DFT results

PET-OMat-S (machine-learned potential) predicts that BaTeSe [Fmmm] ((010) in-plane biaxial strain of -1%) has an E(ε) − E(0) of 1.802 meV per atom and a direction-averaged in-plane stress σip (positive for tension) of -0.804 GPa.
PBE+U predicts that Ag6Ni6MnO14 [R-3] has a largest local magnetic moment (spin contribution) of 3.330 μ_B.